{"formula": "TiNb₄ (001) surface", "sg": "C2/m, #12", "case": "slab thickness = 8.3 Å", "xc": "GGA-PBEsol", "work function Φ [eV]": 3.7}
{"formula": "LaAg₂Zn (112̄0) surface", "sg": "R3̄m, #166", "case": "slab thickness = 6.9 Å", "xc": "HSE06", "remark": "doubtful: it includes the strain energy of another functional's geometry", "surface energy per unit area [J m-2]": 0.9}
{"formula": "ZrTa₂WC₄", "sg": "R3m, #160", "xc": "MACE-MPA-0 (machine-learned potential)", "modulus of rigidity (Hill average) [GPa]": 189.8, "Young's modulus (Voigt–Reuss–Hill average) [GPa]": 483.1, "C11 [GPa]": 588.1, "C12 [GPa]": 212.0, "C13 [GPa]": 255.2, "C33 [GPa]": 568.9}
{"formula": "Cs₂ZrSe₃", "sg": "Cmcm, #63", "xc": "TM", "calculated largest gap near EF [eV]": 1.501, "calculated E_gap (HOMO-LUMO) [eV]": 1.501}
{"formula": "BaSrGa₄Te₈", "sg": "C222, #21", "xc": "LDA", "remark": "doubtful: it includes the strain energy of another functional's geometry", "E_mix (ref. SrGa₂Te₄ and BaGa₂Te₄, both Cccm) [meV/atom]": 1.411}
{"formula": "Rh₆Al₆SiGe₂", "sg": "R3̄, #148", "xc": "PET-MAD-S 1.6 (machine-learned potential)", "polycrystalline shear wave velocity [km/s]": 3.211, "Debye temperature ΘD from the average sound velocity [K]": 432.4}
{"formula": "Ga₂Al₂As₃Sb", "sg": "Cmm2, #35", "xc": "r²SCAN", "unit cell dimension a [angstrom]": 8.197, "lattice parameter b [angstrom]": 8.204, "cell length c [angstrom]": 5.792}
{"formula": "Ti₂CAs", "sg": "R3̄m, #166", "case": "titanium-site niobium, 1 of 14 replaced", "xc": "MACE-MPA-0 (machine-learned potential)", "substitutional energy [eV]": 0.6}
{"formula": "ZrVN₂", "sg": "I4₁/amd, #141", "case": "vanadium-site chromium, 1 of 8 replaced", "xc": "MACE-MPA-0 (machine-learned potential)", "remark": "not the ground state", "substitutional energy [eV]": 0.9}
{"formula": "SrMnSb₂", "sg": "P4/nmm, #129", "xc": "r²SCAN", "remark": "not the ground state", "total magnetic moment per atom [μB per atom]": 1.0}
{"formula": "BaAg₂Sn₂ (100) surface", "sg": "I4/mmm, #139", "case": "slab thickness = 7.2 Å", "xc": "HSE06", "N(E) within ~0.2 eV of EF [states/eV per atom]": 0.493}
{"formula": "ScTiSnN", "sg": "P6₃mc, #186", "case": "neutral nitrogen monovacancy, 32-atom simulation cell, with respect to the elemental phases", "xc": "GGA-PBEsol", "formation energy [eV]": 4.7}
{"formula": "Zr₂Pt₃Se₁₀", "sg": "P3̄m1, #164", "case": "selenium-site arsenic (site 4 of 5), 1 of 30 replaced", "xc": "r²SCAN+D3(BJ)", "substitutional energy [eV]": 1.8}
{"formula": "WAlO4", "sg": "Cmmm", "case": "Na substituting for W, 1 in 4", "xc": "r²SCAN", "N(E) within ~0.4 eV of EF [states/eV per atom]": 0.125}
{"formula": "IrCu", "sg": "C2/m, #12", "xc": "r²SCAN+SOC", "volume per atom [Å³ per atom]": 13}
{"formula": "SrCo₂PAs", "sg": "I4mm, #107", "xc": "HSE06", "N(E) within ~0.2 eV of EF [states/eV per atom]": 0.292, "spin polarization near the Fermi level [%]": 58.63, "maximum local spin moment [μ_B]": 1.087}
{"formula": "Ba₂Ga₇Sn", "sg": "P4̄m2, #115", "case": "neutral gallium monovacancy (site 3 of 5), 30-atom simulation cell, with respect to the elemental phases", "xc": "HSE06", "remark": "doubtful: it includes the strain energy of another functional's geometry", "formation energy [eV]": 0.7}
{"formula": "Ba2IrRhSb2F2", "sg": "P-4m2", "xc": "GGA-PBEsol", "volume per atom [Å³ per atom]": 22}
{"formula": "Ca₃Pt₂Au (100) surface", "sg": "Cmmm, #65", "case": "slab thickness = 4.9 Å", "xc": "v2-sregTM", "N(E) within ~0.2 eV of EF [states/eV per atom]": 0.221}
{"formula": "ZrBi (001) surface", "sg": "P4/nmm, #129", "case": "slab thickness = 6.3 Å", "xc": "SG4", "surface energy per unit area [J m-2]": 0.4}
{"formula": "KAuCl₂ (112̄0) surface", "sg": "P6₃/mmc, #194", "case": "slab thickness = 9.9 Å", "xc": "MS1", "electron affinity (EA) [eV]": 2.2}
{"formula": "AlInGa₄Te₃S₃", "sg": "Cm, #8", "xc": "SCAN+rVV10", "calculated VBM–CBM gap [eV]": 1.4}
{"formula": "Ca₃CoIn₃Sn₂", "sg": "P6̄2m, #189", "case": "neutral calcium monovacancy, 27-atom host supercell", "xc": "r²SCAN", "average outward displacement of the defect's nearest neighbors [angstrom]": -0.172, "maximum displacement of a host atom from its unrelaxed position [angstrom]": 0.501}
{"formula": "CsNiBr3", "sg": "P63/mmc", "case": "neutral Br vacancy, 30-atom cell", "xc": "GAM", "calculated largest gap near EF [eV]": 0.389, "calculated E_gap (HOMO-LUMO) [eV]": 0.114}
{"formula": "CrIr₃", "sg": "Pm3̄m, #221", "case": "chromium-site titanium, 1 of 8 replaced", "xc": "HSE06", "N(E) within ~0.4 eV of EF [states/eV per atom]": 0.524, "spin polarization near the Fermi level [%]": 35.98, "total spin magnetic moment of the cell [μ_B]": 10.43, "maximum local spin moment [μ_B]": 2.952}
{"formula": "Zn₃Se₂Te (010) surface", "sg": "Cc, #9", "case": "slab thickness = 6.1 Å", "xc": "r²SCAN+D4", "surface energy per unit area [J m-2]": 0.5}
{"formula": "Cs5Br3I2", "sg": "C2/m", "case": "Se substituting for I, 1 in 6", "xc": "HSE06", "calculated largest gap near EF [eV]": 2.446, "calculated E_gap (HOMO-LUMO) [eV]": 1.620, "total spin magnetic moment of the cell [μ_B]": 1}
{"formula": "ordered ZnS₀.₈Te₀.₂ (100) surface", "sg": "I4̄, #82", "case": "slab thickness = 17.4 Å", "xc": "GGA-PBEsol", "ionization potential (IP) [eV]": 5.7}
{"formula": "BaSn2O3", "sg": "C2/c", "case": "(110) surface, 10.0 Å film", "xc": "HSE06", "electron affinity (EA) [eV]": 2.5}
{"formula": "Ba₉In₄N", "sg": "P1̄, #2", "case": "indium-site bismuth, 1 of 8 replaced", "xc": "r²SCAN", "N(E) within ~0.4 eV of EF [states/eV per atom]": 0.884}
{"formula": "PtCoO₂ delafossite", "case": "cobalt-site arsenic, 1 of 7 replaced", "xc": "GGA-PBEsol", "N(E) within ~0.4 eV of EF [states/eV per atom]": 0.459}
{"formula": "Sr₃TiAl₂O₉", "sg": "P3̄m1, #164", "case": "neutral aluminum monovacancy, 45-atom simulation cell, with respect to the elemental phases", "xc": "r²SCAN", "formation energy [eV]": 14.3}